* dissociation of adsorbed CH3C(CH2)OH into adsorbed CH2C(CH2)OH and H on Cu(111): rev-vdW-DF2 (remark: not checked against measurements) reaction energy (each species adsorbed separately) 0.43 eV